DFT results

formula	symmetry	system	functional	result
Ga2Te3	Cc	temperature: 600, bands: hse06, carriers: holes, doping: 19	strained cells' levels (r²SCAN, without spin-orbit coupling)	holes' deformation potential 2.5 eV
ordered Sn0.5Ge0.5Te	R3m	-	HSE06+D3	volume 29 Å³ per atom